Computed values

Zr2TeO6 (C2/c) by r2SCAN+rVV10 → ΔH_f -2.71 eV atom⁻¹